Q: What does DFT (r2SCAN) give for tetragonal LaOF (space group P4/nmm)?
A: The ω_max is 545 1/cm, the highest zone-center longitudinal optical phonon frequency is 544 1/cm, the ⟨ωph⟩ is 251 1/cm, the Debye temp. (from avg. phonon frequency) is 481 K, the widest gap in the phonon density of states is 0 1/cm and the zero-point energy is 46.7 meV per atom.

Task: estimate the r2SCAN+rVV10 and r2SCAN result for CdAs2 (space group No. 98).
Answer: maximum longitudinal piezoelectric stress coefficient 0.00 C/m², largest longitudinal piezoelectric charge coefficient 0.0 pC/N, largest shear component of the piezoelectric strain tensor 5.8 pC/N, magnitude of dh 0.0 pC/N, longitudinal piezoelectric g constant maximised over direction 0.0 mV m/N and largest electromechanical coupling k_t² 0.0 %

Task: estimate the r2SCAN+rVV10 result for AsOF (space group No. 9).
Answer: distance to the convex hull 0.0 meV per atom, E_coh 4.01 eV per atom and volumetric mass density 3.84 g/cm^3

Task: estimate the HSE06+SOC result for electrons in Cd2ZnTe3 (space group Cc).
Answer: thermopower S with 1e+18 carriers/cm³ at 900 K -356 uV/K and thermopower S with 1e+19 carriers/cm³ at 900 K -174 uV/K

Task: estimate the r2SCAN+SOC result for electrons as charge carriers in double perovskite Sr2InSbO6.
Answer: thermopower S with 1e+18 carriers/cm³ at 900 K -511 uV/K, thermopower S with 1e+19 carriers/cm³ at 900 K -315 uV/K and thermopower S with 1e+20 carriers/cm³ at 900 K -137 uV/K

Task: estimate the DFT (r2SCAN) result for Tm2S3 (space group R-3c).
Answer: rms thermal displacement of Tm atoms parallel to c at 298 K 0.089 Å, rms vibrational amplitude of thulium in a direction perpendicular to c at 298 K 0.087 Å, rms thermal displacement of S atoms parallel to c at 298 K 0.098 Å and rms vibrational amplitude of sulfur in a direction perpendicular to c at 298 K 0.093 Å

Q: What does DFT (r2SCAN) give for BaCu2SnS4 (space group No. 5)?
A: The max. thickness-shear k² is 2.0 %, the thin-film piezo coefficient e31f (max.) is 0.27 C/m² and the max. energy harvesting FoM is 0.79 GPa.

Task: estimate the r2SCAN and r2SCAN+rVV10 result for Ba3Si2P4 (space group No. 15).
Answer: optical dielectric constant 7.96, ε0 − ε∞ 11.1, refractive index n 2.82, Δn 0.118, below-bandgap Fresnel reflectance 0.227 and optical polarizability 42.3 Å³ per formula unit

Task: estimate the r2SCAN+rVV10 result for Cu2CdSnTeSe3 (space group No. 8).
Answer: rms displacement u_rms of Se along [100] at T = 298 K 0.114 Å, RMS atomic displacement (Se, b axis, 298 K) 0.117 Å and rms thermal displacement of Se atoms parallel to c at 298 K 0.112 Å

Q: What does DFT (r2SCAN) give for AuGeS (space group Pmn21) (at 300 K) (remark: metallic, and in good metals electrons carry most of the heat; the lattice part leaves out scattering by electrons, so may be too high)?
A: The κL is 3.2 W/m·K, the lattice thermal conductivity without isotope scattering is 3.2 W/m·K, the lattice thermal conductivity including grain-boundary scattering (100 nm grains) is 2.3 W/m·K, the phonon thermal diffusivity Dph is 1.7 mm²/s, the ρc_v is 1.93 MJ/(m³ K) and the heat-capacity-weighted anharmonic phonon linewidth as a percentage of frequency is 2.2.

Q: What does r2SCAN+U give for CuCoPdO4 (space group No. 74) (at 300 K)?
A: The ω at 50% κph accumulation is 67 1/cm and the ω at 90% κph accumulation is 220 1/cm.

Q: What does DFT (r2SCAN) give for ScRuGe (space group No. 189)?
A: The total e–ph coupling constant is 0.36, the relative contribution of the three lowest phonon branches to λ is 39 %, the Tc is 0.13 K, the Tc^aniso is 0.54 K, the McMillan superconducting critical temperature is 0.15 K and the Tc^AD is 0.15 K.

Q: What does DFT (r2SCAN) give for AgMg2GaS4 (space group I-42m) (remark: signs depend on the cell's orientation)?
A: The piezoelectric stress coefficient e14 is -0.26 C/m² and the piezoelectric stress coefficient e36 is -0.22 C/m².

Q: What does HSE06+SOC give for ordered CdSe0.25S0.75 (space group No. 160)?
A: The 900 K intrinsic carrier concentration is 1.1e+15 per cm³.

Q: What does HSE06+SOC give for p-type carriers in ZnAlON (space group No. 26)?
A: The thermopower S with 1e+18 carriers/cm³ at 300 K is 619 uV/K, the thermopower S with 1e+19 carriers/cm³ at 300 K is 421 uV/K, the thermopower S with 1e+20 carriers/cm³ at 300 K is 226 uV/K and the thermopower S with 1e+21 carriers/cm³ at 300 K is 61 uV/K.

Task: estimate the r2SCAN+U and HSE06 result for Ce(HCO2)3 (space group No. 160).
Answer: max. thickness-shear k² 4.3 %, thin-film piezo coefficient e31f (max.) 0.38 C/m² and max. energy harvesting FoM 2.0 GPa

Q: What does r2SCAN+SOC give for electrons as charge carriers in ordered MgTe0.2Se0.8 (space group No. 119)?
A: The thermopower S with 1e+18 carriers/cm³ at 900 K is -451 uV/K, the thermopower S with 1e+19 carriers/cm³ at 900 K is -258 uV/K and the thermopower S with 1e+20 carriers/cm³ at 900 K is -101 uV/K.

Q: What does DFT (r2SCAN) give for Cu8Si (space group I4/mmm)?
A: The (1/ρ)(dρ/dT) at 300 K is 0.37 % per K, the electrical resistivity at 77 K is 0.72 μΩ·cm, the resistivity of a 8 nm nanowire along the most favorable of the three axes at 300 K is 12 μΩ·cm, the current-weighted carrier mean free path ℓ (300 K) is 18 nm, the τ_Drude (300 K) is 18 fs and the electronic thermal conductivity from the Wiedemann–Franz law at 300 K is 150 W/m·K.

Task: estimate the DFT (r2SCAN) result for Ba2SrRuO6 (space group No. 87).
Answer: mean Ba on-site force constant 67 N/m, mean Sr on-site force constant 162 N/m, mean Ru on-site force constant 568 N/m and mean O on-site force constant 144 N/m

Task: estimate the DFT (r2SCAN) result for Eu(SeO3)Cl (space group Pnma).
Answer: per-axis rms displacement of Eu atoms from equilibrium at 0 K 0.036 Å, per-axis rms displacement of Se atoms from equilibrium at 0 K 0.042 Å, per-axis rms displacement of Cl atoms from equilibrium at 0 K 0.071 Å and per-axis rms displacement of O atoms from equilibrium at 0 K 0.068 Å

Q: What does hybrid DFT (HSE06) give for ScVO4 (space group Cmcm)?
A: The optical dielectric constant is 3.81, the refractive index n is 1.95, the Δn is 0.049, the below-bandgap Fresnel reflectance is 0.104 and the optical polarizability is 9.01 Å³ per formula unit.

Q: What does DFT (r2SCAN) give for CaScS2F (space group No. 129)?
A: The rms thermal displacement of F atoms parallel to c at 298 K is 0.104 Å and the rms vibrational amplitude of fluorine in a direction perpendicular to c at 298 K is 0.089 Å.

Task: estimate the HSE06+SOC result for p-type carriers in Li2IrIn (space group No. 216).
Answer: thermopower S with 1e+18 carriers/cm³ at 600 K -8 uV/K, thermopower S with 1e+19 carriers/cm³ at 600 K -8 uV/K, thermopower S with 1e+20 carriers/cm³ at 600 K -8 uV/K and thermopower S with 1e+21 carriers/cm³ at 600 K -9 uV/K

Task: estimate the r2SCAN+U result for V2MoF8 (space group C2/m) (at 600 K).
Answer: κL,a 2.7 W/m·K, κph ∥ b 3.6 W/m·K and phonon thermal conductivity parallel to c 2.4 W/m·K